Simulation summary

[PET-OMat-S (machine-learned potential)] NbIrCoAl (#216): bulk modulus = 207 GPa
[PET-OMat-S (machine-learned potential)] CsNaCdTe2 (#119): bulk modulus = 15 GPa
[PET-OMAD-S (machine-learned potential)] ordered Mg0.25Cd0.25Hg0.5Te (#121): bulk modulus = 37 GPa
[DFT-HSE06] K3Y2LuTe6 (#12): bulk modulus = 30 GPa
[DFT-PBEsol] LiSrCuF6 (#149): bulk modulus = 60 GPa
[N12] K2O (#136): bulk modulus = 23 GPa
[DFT-r2SCAN] Pt3GeSi2 (#21) (remark: doubtful): bulk modulus = 172 GPa
[r2SCAN+rVV10] In2BaCl2Br2 (#12): bulk modulus = 15 GPa
[PET-OMat-S (machine-learned potential)] Ca2VO3 (Immm): bulk modulus = 115 GPa
[PET-OMat-S+D3(BJ) (machine-learned potential)] ordered In0.2Ga0.8P (#119): bulk modulus = 77 GPa
[DFT-r2SCAN] Ba2AuP (Fm-3m): bulk modulus = 42 GPa
[rev-vdW-DF2] CaTl2O2 (#166): bulk modulus = 38 GPa